Simulation summary

| Compound | Symmetry | Case | Theory | Remark | Result |
|---|---|---|---|---|---|
| isolated slab with 6 metal-atom layers built from bulk ferroelectric Pca21 HfO2 in the (100) orientation | - | polar axis c, 1×2 cell, bare, 1 Ta for Hf and 1 N for O per 51 Å² cell, dopants in the second cation layer | PBEsol on r2SCAN+rVV10 geometries | the same calculation in r2SCAN+rVV10 missed its lab check; the doped film is only metastable; the doped film is only metastable with the dopants in the middle | segregation energy from the film center, negative if favorable -0.187 eV per Ta |
| SiH3 adsorbed on Si-terminated TaSi2(10-12) precovered with 17.7 Ta per nm² | - | 1.53 nm² cell | rev-vdW-DF2 | an adsorbed state may be short-lived; the layer has a lower arrangement that the search missed | shortest interfacial Si–Ta bond, adsorbate Si to surface Ta 2.56 Å; shortest interfacial H–Ta bond, adsorbate H to surface Ta 1.96 Å; length of the longest Si-H bond within the adsorbed species 1.67 Å |
| w-AlN | - | Y-C pair (Y_Al–C_N), charge 0, spin 1/2, about C3v symmetry, nucleus: N with 4 Al at 1.88 to 1.90 Å, 2.88 Å from the atom with the most spin, mean of 3 alike | HSE | - | isotropic hyperfine parameter A_iso of ¹⁴N 7.27 MHz; axial part b of the ¹⁴N hyperfine interaction (A∥ = a_iso + 2b) 2.53 MHz; quadrupolar coupling constant CQ for nitrogen-14 0.16 MHz; EFG asymmetry parameter η 0.25; site spin magnetisation (Voronoi-cell integration) 0.045 electrons; atomic s spin population ρs (PAW sphere) 0.003 electrons |
| a-Ga-Zn-O (cation ratio Ga:Zn = 1:1) | - | O atom (bonded to 2 Ga and 1 Zn; 2.91 Å from the defect) at an O vacancy (charge 0; the missing O was bonded to 2 Ga and 1 Zn; nearest metals Zn at 1.5 Å, Ga at 1.6 Å, Ga at 2.5 Å, Zn at 3.0 Å and Ga at 3.3 Å) | r²SCAN | such values missed their lab check; a learned potential made the glass | ¹⁷O quadrupolar coupling constant C_Q 4.48 MHz; EFG asymmetry parameter η 0.76 |
| a-In-Ga-O (cation ratio In:Ga = 1:2) | - | In atom (bonded to 5 O; 3.94 Å from the defect) at interstitial H (charge +1; as a hydroxyl; nearest metals Ga at 2.3 Å, Ga at 2.4 Å, In at 2.8 Å, Ga at 3.0 Å and Ga at 3.0 Å) | r²SCAN | not checked against measurements; a learned potential made the glass; without the cell's charged background, about 0.2 eV higher per unit of positive charge; with the core hole its sign may differ | initial-state contribution to the In 1s binding energy shift from the average over In atoms in the defect-free film 0.37 eV; In 1s binding energy shift without final-state effects, relative to the same atom in the absence of the defect 0.13 eV |
| Ge–Si bond cleavage in Ge(SiH3)2F-SiH3 (a cluster model of SiGe) by OH⁻ in aqueous solution | - | microsolvated by 3 extra waters, 1 mol/L etchant, associative route | r2SCAN-D4/SMD//B3LYP-D4 | this method missed its lab check; the change with temperature is unreliable; ωB97M-V's barriers for Ge and SiGe are far above those from measured etch rates | log₁₀(k_TST/s⁻¹) per bond (80 °C, [etchant] = 1 M) -3.3 |
| dissociation of adsorbed HCHO to adsorbed CH2 and O on Mo(110) with 2.3 preadsorbed acetylacetonate ligands per nm² | - | 1.75 nm² cell, acac: acetylacetonate | harmonic transition-state theory on r2SCAN+rVV10//rev-vdW-DF2 | the same calculation in rev-vdW-DF2 missed its lab check on clean surfaces' barriers; the layer rearranges into a lower form than its reference; the layer has a lower arrangement that the search missed | common logarithm of the rate constant of the back reaction in s⁻¹ per site, at 300 °C and unit coverages -8.0 |
| amorphous In-Ga-Zn oxide (In:Ga:Zn = 1:3:6) | - | Zn atom (bonded to 4 O; 3.37 Å from the defect) at an O vacancy holding one H (charge +1; as H on metal; the missing O was bonded to 1 Ga and 2 Zn; nearest metals Zn at 1.8 Å, Ga at 1.8 Å, Ga at 2.8 Å, Zn at 2.9 Å and Zn at 3.4 Å) | r²SCAN | such values missed their lab check; a learned potential made the glass; the sign means little, as η is near 1 | nuclear quadrupole coupling constant C_Q of ⁶⁷Zn 15.1 MHz; EFG asymmetry parameter η 1 |
| gas-phase dissociation Nb(tBu)Cl4 → Nb(tBu)Cl3 + Cl | - | - | ωB97M-V//ωB97X-D3(BJ) | not checked against measurements | energy required to break the bond at T = 0 K 2.78 eV |
| β-Si3N4(10-10) terminated by 4.5 NH2 and 4.5 NH per nm², after substitution of 3.0 NH2 per nm² by Br | - | 1.32 nm^2 surface supercell | r2SCAN+rVV10 | from a provisional projection | avg. ICOHP (Si–N back bonds, intact), before modification, surface Si binding 1 added Br -8.15 eV; mean ICOHP of the intact Si–N back bonds after modification, for surface Si bonded to 1 added Br -8.14 eV |
| the third transition state in the aqueous cleavage of the Si-O bond of Si(C6H5)(OH)2-OSiH3 (a cluster model of a low-k film or a silane's monolayer) by HF with H3O⁺ | - | 3 further explicit waters, etchant at 1 mol/L, its parts already together, associative path; at this point: H transfer | ωB97M-V/SMD//B3LYP-D4 | - | Si-O WBO (bond to leaving group) 0.34; partial charge on the central Si from IAO population analysis 1.83 e; partial charge on the leaving oxygen from intrinsic atomic orbital analysis -0.85 e |
| adsorbed Si2Cl6 on Si-terminated CoSi2(111) carrying 5.4 pre-adsorbed Co per nm² | - | cell cross-section 1.12 nm^2 | RPBE//rev-vdW-DF2 | the same calculation in rev-vdW-DF2 missed its lab check on clean surfaces; it binds differently on the clean surface | shift in adsorption energy vs. the clean surface (positive if weaker) -0.04 eV |
| the second transition state in the aqueous cleavage of the Si-Si bond of SiH(SiH3)2-SiH3 (a cluster model of silicon) by HF2⁻ | - | no further explicit waters, etchant at 1 mol/L, direct path with no adduct; at this point: H transfer | ωB97M-V/SMD//B3LYP-D4 | - | Wiberg bond index of the Si–Si bond to the leaving group 0.04; partial charge on the central Si from IAO population analysis 0.70 e; partial charge on the leaving silicon from intrinsic atomic orbital analysis 0.05 e |
| surface reaction CH3CH(CH3)N* → CH3C(CH3)N* + H* over η2-CuAl(001) (Al/Cu termination, b < c < a setting) | - | - | r2SCAN+rVV10//rev-vdW-DF2 | not checked against measurements | ΔrE for separately adsorbed species -0.03 eV |
| substitutional B on the Ta site in amorphous Ta4N | - | unweighted average over sites | r²SCAN | a learned potential made the glass | net atomic charge of B from Bader analysis -1.13 e; VB(B) 12.9 Å3; μ(B) 0 μB; minimum interatomic distance to B 2.09 Å |
| O interstitial near the amorphous HfO2/amorphous InGaZn4O7 interface | - | in a-HfO2, 1.6 Å from interface 2, bonded to 1 O when q = +2 and to 1 Hf + 1 In + 2 Zn when q = -2 | TASK | one site in one model; the defect moves or rebonds away from this site; its depth differs with its charge; the same calculation in HSE06 missed its lab check | effective correlation energy U for defect charge q = 0 -0.26 eV; effective correlation energy U for defect charge q = -1 0.28 eV |
| MoN | Pnma | F migration by the interstitial mechanism, at the highest saddle for diffusion in three dimensions, F next to 3 N and 4 Mo, host N displaced off the lattice sites | r²SCAN | - | lower vibrational energy ħω of F perpendicular to the migration path (host atoms fixed) 48 meV; energy ħω of the higher of the two F modes transverse to the diffusion path (frozen lattice) 82 meV |
| baddeleyite (ZrO2) | - | Ag-for-Zr substitution, net magnetization 1 μB (q = -2), 0 μB (q = -3) | r2SCAN + one-dimensional multiphonon theory with HSE06 coupling | the host also self-traps holes; from an extrapolated curve; other routes probably dominate; such values missed their lab check badly, and real capture can be far faster | σp(T = 300 K) for direct multiphonon capture of a hole at a defect of charge -3 3.2e-20 cm² |
| Ni on Si's site near the interface of pseudomorphic Si0.75Ge0.25 on Si(001) | - | depth 1.9 Å in Si (interface 1), site coordinated by 4 Si | r²SCAN | one site in one model; shallow levels aren't counted | q(EF = E_VBM), Si0.75Ge0.25 0.00 e; charge state with the lowest formation energy for EF at the CBM of Si0.75Ge0.25 -1 e |
| Mo3Si | Pm-3n | solute V atoms, chemical potentials bounded by the elemental phases or spontaneous vacancy formation, competing compounds not considered | r²SCAN | not checked against measurements | equilibrium interstitial diffusion activation energy Q in the Mo-rich limit, measured from its lowest-energy site 7.57 eV; equilibrium interstitial diffusion activation energy Q in the Si-rich limit, measured from its lowest-energy site 8.01 eV |
| 4H-SiC | - | F-Mg pair (F_i–Mg_Si), Si(k) site, total magnetization 2 μ_B (q = +1) and 1 μ_B (q = 0) | HSE | the spin is unsure | ε(+1/0) − Ev 0.48 eV; Ec − ε(+1/0) 2.66 eV |
| amorphous In-Ga-Zn oxide (In:Ga:Zn = 1:4:1) | - | metal with a share of the trapped electrons at an O vacancy (charge 0) | HSE06 on r2SCAN geometries | such values missed their lab check; a learned potential made the glass; some sites include a lasting rearrangement of the glass | magnitude of the ⁶⁷Zn quadrupole coupling constant C_Q, averaged over 4 sites where the metal is Zn 27.2 MHz; lowest absolute value of C_Q(⁶⁷Zn) across 4 Zn-occupied sites 14.9 MHz; maximum absolute nuclear quadrupole coupling constant C_Q of zinc-67 among 4 sites where that atom is zinc 44.4 MHz; 1σ spread in the magnitude of C_Q(⁶⁷Zn) across 4 Zn sites 14.7 MHz; average magnitude of C_Q(⁷¹Ga) over 44 such Ga sites 21.8 MHz; magnitude of the weakest ⁷¹Ga NMR quadrupolar coupling C_Q among 44 such Ga sites 6.3 MHz |
| wurtzite GaN | P63mc | vacancy-S pair (Vac_N–S_N), charge +1, spin 1/2, about C1 symmetry, nucleus: Ga with 4 N at 1.94 to 1.95 Å, 3.16 Å from the atom with the most spin | HSE | - | ⁶⁹Ga quadrupole coupling constant 5.03 MHz; EFG asymmetry parameter η 0.57; site spin magnetisation (Voronoi-cell integration) 0.009 electrons; atomic s spin population ρs (PAW sphere) 0.003 electrons; p-projected spin magnetization within the atom's PAW sphere 0.005 electrons; d-orbital spin population in the atom's PAW sphere 0.001 electrons |
| IrSi | Pnma | solute In atoms, chemical potentials bounded by the elemental phases or spontaneous vacancy formation, competing compounds not considered | RPBE on r2SCAN geometries | the same calculation in r2SCAN missed its lab check; this route is in doubt | activation energy for Si-vacancy-mediated diffusion at equilibrium under Ir-rich conditions, referenced to the most stable site 2.87 eV; activation energy for Si-vacancy-mediated diffusion at equilibrium under Si-rich conditions, referenced to the most stable site 5.67 eV |